Ag2SiO3 in No. 19 by r2SCAN meta-GGA => m_e* along c 0.43 mₑ, m_e* along a 0.51 mₑ, effective mass of electrons along the crystallographic b axis 0.62 mₑ
potassium nickel cobalt chloride (KNiCoCl6) in No. 149 by r2SCAN+U+rVV10 => electron eff. mass (ab plane) 16 mₑ, m_e* along c 14 mₑ